Computed values

[r2SCAN+rVV10] BeHg2Te3 in Cmc21: largest eigenvalue of κ_lat (r2SCAN, phonon BTE, T = 300 K) = 0.78 W/(m K)
[Boltzmann equation in r2SCAN] Ca6HfO8 in Fm-3m: wave-like tunneling fraction of the lattice thermal conductivity at 300 K from the Boltzmann transport equation with r2SCAN = 4.75 %, κ_L anisotropy (max/min) at 300 K from the r²SCAN phonon BTE = 1.00, κ_lat along the lowest-conductivity axis (T = 300 K, BTE, r²SCAN) = 7.53 W/(m K), mode-averaged phonon linewidth normalized by frequency at 300 K with the r2SCAN meta-GGA = 1.8 %, mean phonon thermal conductivity at 300 K calculated with the r2SCAN functional = 7.53 W/(m K)
[the Bethe-Salpeter equation for an X-ray absorption spectrum (on r2SCAN's bands)] O6RaSrTi2 in I4mm (remark: at one of O's 2 sites): σ_abs at the first O K-edge XAS peak (BSE) = 1.75 Mb
[r2SCAN] NTi6(11-21) slab in P-31m: work function = 4.01 eV
[LDA] Ga2O9Y4 in P21/c, compare: mixture: V_0 (LDA) = 13.45 A^3/atom, E_f (LDA) = -3.342 eV atom⁻¹
[r2SCAN] ScSn3 in Pm-3m: compression modulus = 65 GPa
[r2SCAN] Au3Sb4Y3(211) slab in I-43d (remark: may be polar): specific surface energy = 0.97 J/m^2
[r2SCAN] Ba2CuGeSi2 in Pmm2, spin-orbit: if heavy: r2SCAN resistivity of a square wire of width 8 nm at 300 K, including any spin-orbit correction = 67.0 μΩ-cm
[r2SCAN+U] Ce5O12V2 in C2/m: enthalpy of formation = -3.49 eV atom⁻¹
[strained cells' levels (r2SCAN, without spin-orbit coupling)] Cu3La3Sb4 in I-43d: deformation potential Ξ of the conduction band = 1.6 eV
[the Boltzmann equation for a metal (on r2SCAN's electron-phonon coupling, with PBEsol's spin-orbit correction)] PbZr2O2 in I4/mmm: electronic mean free path ℓ at T = 300 K from r²SCAN, with any spin–orbit coupling correction included = 2.9 nm, phonon-limited electrical resistivity at 300 K = 57.98 μΩ-cm, r2SCAN resistivity of a square wire of width 8 nm at 300 K, including any spin-orbit correction = 47.2 μΩ-cm, Drude momentum relaxation time of electrons at 300 K in r2SCAN, with any spin-orbit coupling correction included = 5.7 fs, r2SCAN electrical resistivity anisotropy ratio (max/min, including any SOC correction) = 8.63, r2SCAN electron-phonon resistivity at 300 K in the lowest-resistivity direction, including any SOC correction = 40.89 μΩ-cm
[Boltzmann equation in r2SCAN+U] Cr2MgO4 in Fd-3m (remark: without scattering by spins): r2SCAN+U Boltzmann-transport phonon thermal conductivity anisotropy factor (highest/lowest direction) at T = 300 K = 1.00, smallest principal value of the lattice thermal conductivity tensor at 300 K from the Boltzmann transport equation with r²SCAN+U = 58.84 W/(m K), Tr(κ_ph)/3 at 300 K from the phonon Boltzmann equation at the r2SCAN+U level = 58.84 W/(m K)